1. amorphous Ga-Zn oxide (Ga:Zn = 5:1), Zn atom (bonded to 4 O; 3.16 Å from the defect) at interstitial H (charge -1; as a hydroxyl; nearest metals Ga at 2.3 Å, Zn at 2.4 Å, Ga at 2.6 Å, Ga at 3.1 Å and Zn at 3.2 Å): LAK on r2SCAN geometries (remark: such values missed their lab check; a learned potential made the glass; metals trap two of the electrons) ⁶⁷Zn C_Q 21.9 MHz
2. amorphous gallium zinc oxide with an atomic Ga:Zn ratio of 1:1, Zn atom (bonded to 4 O at 1.91 to 2.04 Å), sample 6, generated by quenching, no defect introduced: LAK on r2SCAN geometries (remark: such values missed their lab check; a learned potential made the glass) ⁶⁷Zn C_Q -17.1 MHz
3. amorphous indium zinc oxide with an atomic In:Zn ratio of 1:2, Zn atom (bonded to 4 O; 3.32 Å from the defect) at an O vacancy (charge +2; the missing O was bonded to 1 In and 3 Zn; nearest metals Zn at 1.8 Å, In at 2.5 Å, Zn at 2.5 Å, Zn at 2.6 Å and In at 3.3 Å): HSE06 on r2SCAN geometries (remark: such values missed their lab check; a learned potential made the glass; includes a lasting rearrangement of the glass) ⁶⁷Zn C_Q -13.8 MHz
4. amorphous InGaZnO4, Zn atom (bonded to 4 O; 3.55 Å from the defect) at an O vacancy with one H 4.1 Å away (charge -1; as H on metal; the missing O was bonded to 2 Ga and 1 Zn; the metals nearest to the vacant site are In at 2.0 Å, In at 2.1 Å, In at 2.4 Å, Ga at 2.8 Å and Ga at 3.5 Å): LAK on r2SCAN geometries (remark: such values missed their lab check; a learned potential made the glass; it may ionize in a larger cell; metals trap two of the electrons, and in HSE06 such forms are almost never as stable as charge +1) ⁶⁷Zn C_Q 25.2 MHz
5. amorphous gallium zinc oxide with an atomic Ga:Zn ratio of 2:1, Zn atom (bonded to 4 O; 4.00 Å from the defect) at an O vacancy with one H 2.3 Å away (charge -1; as H on metal; the missing O was bonded to 2 Ga and 1 Zn; the metals nearest to the vacant site are Zn at 1.2 Å, Ga at 1.7 Å, Ga at 2.5 Å, Ga at 3.0 Å and Ga at 3.1 Å): r2SCAN meta-GGA (remark: such values missed their lab check; a learned potential made the glass; metals trap two of the electrons) ⁶⁷Zn C_Q 51.6 MHz, EFG tensor asymmetry 0.42
6. amorphous In-Ga-Zn-O (In:Ga:Zn = 3:1:1), Zn atom (bonded to 3 O and 1 H; to 4 O without the defect; 1.81 Å from the defect) at an O vacancy holding one H (charge -1; as H on metal; the missing O was bonded to 2 In and 2 Zn; nearest metals Zn at 1.8 Å, Zn at 1.9 Å, In at 2.1 Å, In at 2.6 Å and Zn at 3.7 Å): r2SCAN meta-GGA (remark: such values missed their lab check; a learned potential made the glass; it may ionize in a larger cell; metals trap two of the electrons, and in HSE06 such forms are almost never as stable as charge +1) ⁶⁷Zn C_Q 28.3 MHz, EFG tensor asymmetry 0.34
7. amorphous In-Ga-Zn oxide (In:Ga:Zn = 2:1:3), Zn atom (bonded to 5 O; to 4 O without the defect; 2.56 Å from the defect) at interstitial H (charge -1; as a hydroxyl; nearest metals Zn at 2.3 Å, Zn at 2.4 Å, Zn at 2.5 Å, Zn at 2.6 Å and In at 2.8 Å): LAK on r2SCAN geometries (remark: such values missed their lab check; a learned potential made the glass; metals trap two of the electrons, and in HSE06 such forms are almost never as stable as charge +1; includes a lasting rearrangement of the glass) ⁶⁷Zn C_Q -25.6 MHz
8. amorphous gallium zinc oxide with an atomic Ga:Zn ratio of 1:5, Zn atom (bonded to 4 O; 2.44 Å from the defect) (the lower in coupling of 2 such) at interstitial H (charge +1; as a hydroxyl; nearest metals Zn at 2.4 Å, Zn at 2.4 Å, Zn at 2.5 Å, Zn at 2.6 Å and Zn at 2.8 Å): HSE06 on r2SCAN geometries (remark: such values missed their lab check; a learned potential made the glass; includes a lasting rearrangement of the glass) ⁶⁷Zn C_Q 16.9 MHz